DFT results

According to r²SCAN+rVV10, the band of the symmetric N-H stretch of weakly hydrogen-bonded NH2 bonded to Si (one mode per cell) at the reacting site after the step Ru(chd)(CO)3 → Ru(chd)(CO)2* + CO (chd = 1,3-cyclohexadiene) on β-Si3N4(0001) (NH2: 6.0 nm⁻², NH: 6.0 nm⁻²) (slab model with a cell area of 1.5 nm²) (remark: not checked against measurements; the product may have lower forms) has a surface-normal component of the infrared intensity per cell of 4.9 km/mol.

According to DFT (PBEsol), the band of the symmetric C-H stretch of CH3 bonded to N (4 modes per cell) at the reacting site after the step O-Mo(NMe2)3* → O-MoH(NMe2)2* + MeN=CH2 (earlier: Mo(NMe2)4 binds at O-H and loses NMe2 as HNMe2) on α-cristobalite SiO2(101) with 4.9 single silanols per nm² (1.6 nm² cell) (remark: not checked against measurements; the product may have lower forms; rough, from few k-points) has an infrared intensity per cell, sum of the two in-plane polarizations of 140 km/mol.